First-principles data

[r2SCAN] AcMgNi4 [F-43m, cubic], H(i) defect: binding energy E_b of one inserted H atom = 0.56 eV, effective volume of one added hydrogen atom = 4.3 Å^3, net cell magnetic moment change ΔM for one added H atom = -0.70 Bohr magnetons
[r2SCAN+rVV10, with faces that a learned potential relaxed and DFT didn't] K2Zn3Sb3 [P63/mcm], face: (0 0 1): energy of formation of a 5 nm nanocrystal based on surface slabs optimised with an ML potential instead of DFT = -0.146 eV/atom
[r2SCAN] Li2ThTe3 [Fddd]: net spin moment = 0.0 μB/atom
[PBEsol] 6H-Ba3Fe2TeO9: formation enthalpy = -2.0 eV/atom
[r2SCAN] Zn4O(AsO4)2 [P21/c]: formation enthalpy = -1.5 eV/atom
[r2SCAN+rVV10] SiTeSe [I2_12_12_1, orthorhombic]: theoretical density = 4.41 g/cc, cohesive energy of the solid = 3.62 eV/atom
[r2SCAN] ErBO3 [R-3c, rhombohedral]: theoretical density = 6.54 g/cc, signed distance to the hull of all other phases (positive above) = 23 meV/atom
[r2SCAN] Ti2BiO [Immm, orthorhombic] (remark: the magnetic order is undecided): largest atom-resolved magnetic moment = 0.54 Bohr magnetons, magnetisation μ_0M = 0.14 T, magnitude of the spin polarisation of the Fermi-level density of states = 8 %, energy by which FM order is favored over the best competing order = 2 meV per magnetic atom
[r2SCAN] Bi3GeVMoO12(100) slab [P2, monoclinic]: surface energy per unit area = 0.6 J/m²
[derived from the study of a defect (r2SCAN, against HSE06's band edges), and from the study of self-trapping (r2SCAN, with the carrier's self-interaction removed)] Sr3SiO5 [P4/ncc, tetragonal], H(i) defect: hole-to-proton replacement energy = -1.01 eV
[r2SCAN+rVV10] PdRuSbTe3 [P2_1, monoclinic]: compression modulus = 103 GPa
[r2SCAN+rVV10] Ba4Ir6O19 [I23, cubic]: largest atom-resolved magnetic moment = 0.34 Bohr magnetons, magnetisation μ_0M = 0.00 T, energy by which FM order is favored over the best competing order = -6 meV per magnetic atom
[r2SCAN] InHf9TaO21 [P-1]: net spin moment = 0.0 μB/atom
[r2SCAN] CuAl3PN5 [P-42_1m, tetragonal]: net spin moment = 0.0 μB/atom
[r2SCAN+rVV10] MgHfBr6 [P-31c, trigonal]: formation enthalpy = -1.6 eV/atom
[PBEsol] gamma-Sn3N4: formation enthalpy = 0.1 eV/atom
[PBEsol] La2NiZn2 [Cmcm]: net spin moment = 0.0 μB/atom
[HSE06] CaGdLuO4 [Pnma, orthorhombic]: computed E_g^dir = 4.53 eV, computed band gap with SOC = 4.38 eV
[r2SCAN] Heusler Ru2TaAl [Fm-3m]: theoretical density = 11.73 g/cc, signed distance to the hull of all other phases (positive above) = -205 meV/atom, cohesive energy of the solid = 6.87 eV/atom, DOS at the Fermi level = 0.01 per eV per atom
[PBEsol] Tl3CaCdTa3O14 [C2/c, monoclinic]: compression modulus = 141 GPa
[r2SCAN+rVV10] RbCuZnTe2 [I-4m2]: formation enthalpy = -0.6 eV/atom
[r2SCAN] KBa2Au4(301) slab [I-42d, tetragonal]: surface energy per unit area = 0.4 J/m²
[r2SCAN+rVV10] Rb4Ta5W10N20 [Amm2, orthorhombic]: theoretical density = 12.03 g/cc, signed distance to the hull of all other phases (positive above) = 32 meV/atom, cohesive energy of the solid = 6.57 eV/atom, DOS at the Fermi level = 0.09 per eV per atom
[r2SCANh] Zn7CrTa16O48 [Cmmm] (remark: the magnetic order is undecided): largest atom-resolved magnetic moment = 3.05 Bohr magnetons, magnetisation μ_0M = 0.06 T